Calculated properties

Q: What does a mean-field microkinetic model on r2SCAN+rVV10//rev-vdW-DF2 (worse than guessing on published processes) give for thermal ALD of RuAl on Al/Ru-terminated RuAl(110) from [RuCl2(CO)3]2, then Al(CH3CH(CH2)CH3)3 (doses: 10 Pa for 2 s then 100 Pa for 10 s, with 5 s purges) (remark: this model missed its lab check; growth from the precursor alone may be false; the model has no sink for the precursor's carbon, so any that stays limits growth; the slab's lower magnetic state isn't used; self-limited growth, with solid C favoured; the amount may depend on the film's assumed reach)?
A: The net Al gain per ALD cycle at a substrate temperature of 300 °C is 15 atoms/nm² and the net Ru gain per ALD cycle at a substrate temperature of 300 °C is 15 atoms/nm².

Q: What does a mean-field microkinetic model on rev-vdW-DF2 (worse than guessing on published processes) give for thermal ALD of CoAl on Al/Co-terminated CoAl(110) from Co(tmeda)Cl2, then Al(CH3CH(CH2)CH3)3 (doses: 10 Pa for 2 s then 100 Pa for 10 s, with 5 s purges, tmeda: tetramethylethylenediamine) (remark: this model missed its lab check; the model has no sink for the precursor's carbon, so any that stays limits growth; no growth of CoAl, with solid C favoured; that may be false, as this functional puts deposition too far uphill)?
A: The net Al gain per ALD cycle at a substrate temperature of 100 °C is 0.00 atoms/nm², the net Co gain per ALD cycle at a substrate temperature of 100 °C is 0.00 atoms/nm², the net Al gain per ALD cycle at a substrate temperature of 200 °C is 0.00 atoms/nm², the net Co gain per ALD cycle at a substrate temperature of 200 °C is 0.00 atoms/nm², the net Al gain per ALD cycle at a substrate temperature of 300 °C is 0.00 atoms/nm² and the net Co gain per ALD cycle at a substrate temperature of 300 °C is 0.00 atoms/nm².

Q: What does a mean-field microkinetic model on RPBE//rev-vdW-DF2 (worse than guessing on published processes) give for thermal ALD of CuAl2 on Al-terminated θ-CuAl2(001) from [Cu(iPr-amd)]2, then AlCl3, then H2 (doses: 10 Pa for 2 s then 100 Pa for 10 s then 100 Pa for 10 s, with 5 s purges, iPr-amd: N,N'-diisopropylacetamidinate) (remark: this model missed its lab check; the precursor already loosens a ligand as it lands; the model has no sink for the precursor's carbon, so any that stays limits growth; saturation is unsure, as dense layers rebuild the surface; no growth of CuAl2; that may be false, as this functional puts deposition too far uphill)?
A: The net Al gain per ALD cycle at a substrate temperature of 400 °C is -0.059 atoms/nm² and the net Cu gain per ALD cycle at a substrate temperature of 400 °C is -0.029 atoms/nm².

Task: estimate the result of a mean-field microkinetic model on optB88-vdW//rev-vdW-DF2 (worse than guessing on published processes) for thermal ALD of Ni2Al3 on Al-terminated Ni2Al3(10-11) from Ni(CH2CHCH2)2, then Al(C2H5)3 (doses: 10 Pa for 2 s then 100 Pa for 10 s, with 5 s purges) (remark: this model missed its lab check; growth from the precursor alone may be false; the precursor already loosens a ligand as it lands; the model has no sink for the precursor's carbon, so any that stays limits growth; saturation is unsure, as dense layers rebuild the surface; no growth of Ni2Al3, with solid C favoured; that may be false, as this functional puts deposition too far uphill; the co-reactant alone keeps depositing its own metal; a gap in growth may be false, as a full layer can jam in the model).
Answer: net Al gain per ALD cycle at a substrate temperature of 200 °C 0.00 atoms/nm², net Ni gain per ALD cycle at a substrate temperature of 200 °C 0.00 atoms/nm², net Al gain per ALD cycle at a substrate temperature of 300 °C 0.00 atoms/nm² and net Ni gain per ALD cycle at a substrate temperature of 300 °C 0.00 atoms/nm²

Task: estimate the result of a mean-field microkinetic model on r2SCAN+rVV10//rev-vdW-DF2 (worse than guessing on published processes) for thermal ALD of ZrAl3 on Al-terminated D023-ZrAl3(110) from ZrF4, then Al(CH3CH(CH2)CH3)3 (doses: 10 Pa for 2 s then 100 Pa for 10 s, with 5 s purges) (remark: this model missed its lab check; the cycles deposit an excess of the co-reactant's metal, off the film's composition; the co-reactant alone keeps depositing its own metal).
Answer: net Al gain per ALD cycle at a substrate temperature of 300 °C 820000 atoms/nm², net Zr gain per ALD cycle at a substrate temperature of 300 °C 3.3 atoms/nm², net Al gain per ALD cycle at a substrate temperature of 400 °C 7.2e+06 atoms/nm² and net Zr gain per ALD cycle at a substrate temperature of 400 °C 2.8 atoms/nm²